Computed values

Within GW (G0W0 from HSE06), ordered CuInSe$_{1.5}$S$_{0.5}$ (C2, #5) is found to have a quasiparticle weight at valence top of 0.74 and a quasiparticle weight at conduction bottom of 0.79. Within r²SCAN+rVV10, C$_{12}$H$_{16}$Cl$_4$N$_2$Pd (C2/m, #12) is found to have an elastic constant (C11) of 19.9 GPa, an elastic constant (C12) of 10.4 GPa, an elastic constant (C13) of 3.1 GPa, an elastic constant (C22) of 25.0 GPa, an elastic constant (C23) of 3.5 GPa and an elastic constant (C33) of 61.5 GPa. Mg$_2$HgSe$_3$ (Cc, #9) was studied in r²SCAN+rVV10, where its shear modulus equals 15.5 GPa, its Young's modulus equals 42.2 GPa, its Poisson ratio equals 0.36, its density equals 4.99 g/cm³, its hydrostatic bulk modulus equals 51.1 GPa and its universal anisotropy index equals 1.3. Within r²SCAN shifted to the HSE06 gap, BaAuH$_2$ (P2$_1$/c, #14) is found to have a refractive index at long wavelengths of 2.56, an electronic permittivity of 6.57, a refractive index at 589 nm of 2.94, a birefringence at long wavelengths of 0.152, a birefringence at 589 nm of 0.339 and an onset of direct absorption at 1 per μm of 2.27 eV. Within DFT (r2SCAN), Sc$_2$CuAu (P4/mmm, #123) is found to have a reflectance (450 nm) of 28 %, a reflectance (550 nm) of 35 %, a reflectance (633 nm) of 49 % and a reflectance (650 nm) of 50 %. Within DFT (r2SCAN), the 193Ir nuclear gamma resonance (NGR) spectrum of IrAuSn$_2$ (P$\bar{3}$m1, #164) is found to have an isomer shift against Ir metal (Ir) of -0.20 mm/s. Ba$_2$Pd$_7$Al$_{12}$ (P$\bar{6}$, #174) was studied in DFT (r2SCAN), where its nearest neighbours (Pd–Al) equals 2.50 Å, its nearest neighbours (Ba–Al) equals 3.30 Å and its nearest neighbours (Ba–Pd) equals 3.34 Å. BaAuIn$_2$Al (I4mm, #107) was studied in DFT (r2SCAN), where its bulk modulus equals 56 GPa.